tetragonal Ba2PbI3F3 in P4/nmm, tetragonal by HSE06 -> calculated band gap 2.94 eV
monoclinic OsSbAs in P21/c, monoclinic by HSE06 -> calculated band gap 0.98 eV
rhombohedral Hg3SnF6 in R-3, rhombohedral by r2SCAN -> calculated band gap 2.50 eV
trigonal Rb2KSc(BO3)2 in P-3m1, trigonal by HSE06 -> calculated band gap 4.94 eV